Calculated properties

| formula | symmetry | theory | mean atomic volume [Å³/atom] |
|---|---|---|---|
| NaYIn$_{2}$Br$_{6}$ | R3, No. 146 | r2SCAN | 34.6 |